Simulation summary

Calculations on monoclinic Si2H2Cl4 (P2_1/c) with PBEsol+D3 yield a computed minimum direct band gap of 4.294 eV.

With DFT (LDA), we obtain for CSe2 (Pa-3) (at 6 GPa) a computed minimum direct band gap of 1.877 eV.

Calculations on monoclinic Li5AgO4 (C2/m) with r2SCANh yield a computed minimum direct band gap of 2.601 eV and a median of the energy distribution of optical transitions of 5.591 eV.

Calculations on a freestanding sheet of WMoS3Se (+2% in-plane uniaxial strain perpendicular to the shortest lattice vector, other dimensions fixed) with mTASK yield a computed minimum direct band gap of 1.780 eV.

Calculations on triclinic Cu4P3S4 (P-1) with DFT (LDA) yield a computed minimum direct band gap of 1.160 eV.

With HSE06@PBE, we obtain for a freestanding sheet of As4S3Te3 (under an in-plane biaxial strain of +3%) a computed minimum direct band gap of 1.393 eV.

With r2SCAN+D3(BJ)-ATM, we obtain for C16H4Cl4N4 (P-1) a computed minimum direct band gap of 1.740 eV.

With GW (G0W0@r2SCAN), we obtain for tetragonal Pb3O4 a computed minimum direct band gap of 2.310 eV.

With optB88-vdW, we obtain for rhombohedral Pb3CdS3Se (R3m) a computed minimum direct band gap of 0.779 eV.

Calculations on trigonal Ge3Cl2Br4 (P-3m1) (under biaxial strain of +3.6% in the (0001) plane, other dimensions fixed) with r2SCAN+rVV10 yield a computed minimum direct band gap of 2.654 eV.

Calculations on orthorhombic SiS2 ([001] axis strained uniaxially by +2%) with SOGGA yield a computed minimum direct band gap of 3.296 eV.

With HSEsol, we obtain for monoclinic PbAl2O4 (P2_1/m) (same cell size and shape as CaAl2O4) a computed minimum direct band gap of 4.219 eV.